Calculated properties

Compound & Symmetry & System & lab value & Theory & Computed energy gap [eV] \\
\hline
Sr$_2$CdNBi & No. 123 & - & - & DFT-PBEsol & 0.00 \\
TiCuAu & P6/mmm & 2 + 2 superlattice & - & SCAN+rVV10 & 0.00 \\
La$_2$NiCuAs$_2$ & No. 187 & - & - & r2SCAN+rVV10 & 0.00 \\
ordered Ta$_{0.5}$Nb$_{0.5}$S$_2$ & No. 156 & (2,2) superlattice & - & HSE06+D3(BJ) & 0.00 \\
B1 PbTe & - & - & band gap 0.29 eV (cubic, 300 K) & DFT-PBEsol & 0.65 \\
AgCuGa2Se2Te2 & C2 & - & - & DFT-r2SCAN & 0.56 \\
ScInTe$_2$ & No. 187 & (4,4) superlattice & - & DFT-PBEsol & 0.00 \\
Fe$_2$Pt$_3$Ni & No. 123 & - & - & r2SCAN+rVV10 & 0.00 \\